According to PET-OMat-S (machine-learned potential), a neutral Te monovacancy (site 3 of 4) in Td-WTe2 (24-atom cell, Te-rich) (remark: doubtful: it includes the strain energy of another functional's geometry) has a defect formation enthalpy ΔH_f of 2.08 eV.
According to vdW-DF-C09, a neutral Sn monovacancy (next to 6 Se) in rhombohedral ordered SnS0.5Se0.5 in R-3m (32-atom cell, from the pure elements) (remark: doubtful: it includes the strain energy of another functional's geometry) has a defect formation enthalpy ΔH_f of 1.09 eV.
According to PBE, a neutral Si interstitial in Zr2GeSiO8 in I-4 (24-atom cell, from the pure elements) has a defect formation enthalpy ΔH_f of 4.70 eV.
At the PBE level, a neutral Al vacancy (site 5 of 5) in InAl5N6 in Cm (36-atom cell, from the pure elements) shows a defect formation enthalpy ΔH_f of 8.81 eV.
At the LDA level, a neutral N vacancy (site 1 of 2) in Hf5CN4 in R-3m (30-atom cell, from the pure elements) shows a defect formation enthalpy ΔH_f of 3.97 eV.
According to MACE-MPA-0 (machine-learned potential), a neutral Ta monovacancy in 2H-TaS2 (24-atom cell, Ta-rich) (remark: doubtful: it includes the strain energy of another functional's geometry) has a defect formation enthalpy ΔH_f of 5.37 eV.
According to PBE+D3(BJ), a neutral Ta-on-Mo antisite defect (site 1 of 2) in hexagonal TaMo3S8 in P-6m2 (36-atom cell, from the pure elements) has a defect formation enthalpy ΔH_f of -0.48 eV.
According to PBEsol, a neutral Zn monovacancy (site 1 of 2) in monoclinic Sc3Zn2InO8 in Cm (28-atom cell, from the pure elements) has a defect formation enthalpy ΔH_f of 5.85 eV.
According to PBEsol, a neutral Cu vacancy in Cu2Al3 in P-1 (35-atom cell, Cu-rich) has a defect formation enthalpy ΔH_f of 0.87 eV.
According to RPBE, a neutral As monovacancy (site 4 of 4) in rhombohedral Al3BAs4 in R3m (32-atom cell, from the pure elements) (remark: doubtful: it includes the strain energy of another functional's geometry) has a defect formation enthalpy ΔH_f of 3.19 eV.
According to PBEsol, a neutral O monovacancy (next to 1 Hf, 1 Ta and 2 Zr) in monoclinic HfZrTa2O8 in Pm (24-atom cell, from the pure elements) has a defect formation enthalpy ΔH_f of 5.60 eV.
At the MACE-MPA-0 (machine-learned potential) level, a neutral Se vacancy (next to 1 Ga and 2 In) in a sheet of InGaSe2 (48-atom cell, from the pure elements) shows a defect formation enthalpy ΔH_f of 1.89 eV.